formation of Si* and Me-amd* from SiN(C(CH₃)(NCH₃))(CH₃)* on the (101̄5) facet of Ru, Me-amd: N,N'-dimethylacetamidinate by rev-vdW-DF2 (remark: not checked against measurements) -> ΔE of reaction with adsorbates at infinite separation -0.46 eV
the reaction MoO(C2H5)Cl2* → MoOCl2* + C2H5* on Mo(110) by RPBE//rev-vdW-DF2 (remark: this method puts whole depositions too far uphill) -> ΔE of reaction with adsorbates at infinite separation -0.35 eV
BHOC(CH₃)(CHC(CH₃)(O))(ads) → BOC(CH₃)(CHC(CH₃)(O))(ads) + H(ads) on Ir(111) by optB88-vdW//rev-vdW-DF2 (remark: not checked against measurements) -> ΔE of reaction with adsorbates at infinite separation -0.52 eV
reaction MoO2Cl2* + SiH3* → MoO2Cl* + SiH3Cl* on Mo/Si-terminated tetragonal MoSi2(110) by optB88-vdW//rev-vdW-DF2 (remark: this method puts whole depositions too far uphill) -> ΔE of reaction with adsorbates at infinite separation 0.23 eV
clean silicon (100) surface with buckled Si-Si dimers and p(2×2) periodicity, etch step CH3Cl(g) → CH3 (on 1 Si) + Cl (on 1 Si) (CH3Cl breaking its C-Cl bond), 1.18 nm² supercell by RPBE//r2SCAN+rVV10 (remark: not checked against measurements; its electronic state is in doubt) -> reaction energy from the separated reactants to the product, at the best site found -2.51 eV
hydroxylated α-cristobalite SiO₂(101) surface with a single-silanol density of 4.9 OH/nm², etch step (*O)3Si(CH3) + F(g) → (*O)3Si(CH2•) + HF(g) (F• taking H), 1.63 nm² supercell by r2SCAN+rVV10 (remark: not checked against measurements) -> net reaction energy including product desorption, relative to the separated reactants -1.45 eV, final-state energy before desorption, relative to the separated reactants -2.07 eV, ΔE_des of the gaseous product 0.62 eV
the reaction SiCl* → Cl* + Si* on Si-terminated PtSi(011) (axes b < a < c) by optB88-vdW//rev-vdW-DF2 (remark: not checked against measurements) -> ΔE of reaction with adsorbates at infinite separation -0.22 eV
CH₃CHCH(a) → CH₃CCH(a) + H(a) on the W(110) facet by RPBE//rev-vdW-DF2 (remark: not checked against measurements) -> ΔE of reaction with adsorbates at infinite separation -1.35 eV
CH₃Cl(a) → CH₃(a) + Cl(a) on the Rh(111) facet by rev-vdW-DF2 (remark: not checked against measurements) -> ΔE of reaction with adsorbates at infinite separation -1.25 eV
methyl-terminated OSG (SiCOH) with Me/Si = 1.0 (Si₂₂C₂₂O₃₃H₆₆ cell), reaction Si-CH3 + H2O → Si-OH + CH4 of one molecule with one Si-CH3 bond, one bond chosen as representative, 1.84 Å long, coordination 3 O + 1 C at the attacked Si and 3 H + 1 Si at the leaving C, angles to the bond at that C 109°, 112°, 112° by PBE0-D3(BJ) on r2SCAN+rVV10 geometries (remark: the same calculation in r2SCAN+rVV10 missed its lab check on reaction energies; the glass is a bond-switching model) -> overall reaction energy from the separated molecule and glass to the reacted glass and gaseous by-product (negative if exothermic) -1.08 eV
bare copper(111), reaction CH3O3S* → CH3O2S* + O* at a full inhibitor layer of methanesulfonic acid (bound by MeSO3H → CH3SO3* + ½ H2; 5.4 per nm²), surface cell area 1.48 nm² by rev-vdW-DF2//r2SCAN+rVV10 (remark: r2SCAN+rVV10 missed its lab check on layers' densities and losses; other bonds change too; the initial surface has a lower form; the products may lie far above their lowest places) -> reaction energy excluding product desorption 0.69 eV
amorphous HfO₂ film surface with an areal OH density of 6.7/nm², reaction O-H* + HfCp(NMe2)3 → O-Hf(C5H5)(NMe2)2* + HNMe2 (HfCp(NMe2)3 = (cyclopentadienyl)tris(dimethylamido)hafnium) at a full inhibitor layer of methanethiol (bound by MeSH + OH* → CH3S* + H2O; 3.3 per nm²), surface cell area 1.19 nm² by r2SCAN+rVV10 (remark: not checked against measurements; a spectator ligand has slipped on or left its metal; one patch of a glass that a learned potential made) -> E(adsorbed products) − E(separated reactants) -0.45 eV
organosilica glass (SiCOH) with Si:CH3 = 3:2 (model composition Si₂₇C₁₈O₄₅H₅₄), reaction Si-CH3 + H2S → Si-SH + CH4 of one molecule with one Si-CH3 bond, one bond chosen for a low TS, 1.84 Å long, coordination 3 O + 1 C at the attacked Si and 3 H + 1 Si at the leaving C, angles to the bond at that C 109°, 112°, 112° by r2SCAN+rVV10 (remark: this method missed its lab check on reaction energies; the glass is a bond-switching model) -> overall reaction energy from the separated molecule and glass to the reacted glass and gaseous by-product (negative if exothermic) -0.73 eV
CH₃C(O)NCH(a) → CH₃C(O)NC(a) + H(a) on the Co(0001) facet by rev-vdW-DF2 (remark: not checked against measurements) -> ΔE of reaction with adsorbates at infinite separation -0.28 eV